Q: What does DFT-r2SCAN give for NbW [Amm2]?
A: The DOS near E_F (about ±0.2 eV) is 0.650 states/eV per atom.